{"formula": "CdK₂GeS₄", "sg": "I-42m", "case": "element: Cd", "xc": "DFT-PBEsol", "change of ¹¹³Cd's mean shielding with volume [ppm per %]": 10.75, "largest span of ¹¹³Cd's shielding [ppm]": 59}